Computed values

## an isolated pair of neutral Ni and Ge atoms, lowest electronic state found, classical scattering by the repulsive part of the potential, Ni striking Ge at rest, by laboratory energy
scalar-relativistic r²SCAN results
remark: not checked against measurements
nuclear stopping cross section at 181 eV: 316 eV Å²
nuclear stopping cross section at 542 eV: 608 eV Å²
nuclear stopping cross section at 1808 eV: 1090 eV Å²
nuclear stopping cross section at 5424 eV: 1650 eV Å²

## an isolated pair of neutral Cd and Ta atoms, lowest electronic state found, classical scattering by the repulsive part of the potential, Cd striking Ta at rest, by laboratory energy
scalar-relativistic r²SCAN results
remark: not checked against measurements
nuclear stopping cross section at 162 eV: 405 eV Å²
nuclear stopping cross section at 486 eV: 786 eV Å²
nuclear stopping cross section at 1621 eV: 1530 eV Å²
nuclear stopping cross section at 4864 eV: 2600 eV Å²

## single gas-phase pair of neutral Ne and Ga atoms, lowest-lying state found, classical elastic scattering, repulsive part of the interaction, Ne initially at rest, vs. Ga lab kinetic energy
scalar-relativistic r²SCAN results
remark: not checked against measurements
nuclear stopping cross section at 446 eV: 418 eV Å²
nuclear stopping cross section at 1337 eV: 739 eV Å²
nuclear stopping cross section at 4455 eV: 1150 eV Å²
nuclear stopping cross section at 13365 eV: 1580 eV Å²

## single gas-phase pair of neutral Mo and Sn atoms, lowest-lying state found, classical elastic scattering, repulsive part of the interaction, Mo initially at rest, vs. Sn lab kinetic energy
scalar-relativistic r²SCAN results
remark: not checked against measurements
nuclear stopping cross section at 224 eV: 594 eV Å²
nuclear stopping cross section at 671 eV: 1110 eV Å²
nuclear stopping cross section at 2237 eV: 2070 eV Å²
nuclear stopping cross section at 6712 eV: 3380 eV Å²